Mg31TiIrV15O72 [P3] / r²SCAN / E_f -2.8 eV atom⁻¹
tetragonal magnesium indium telluride (MgIn₂Te₄) [I-4] / HSE06 / computed bandgap 2.0 eV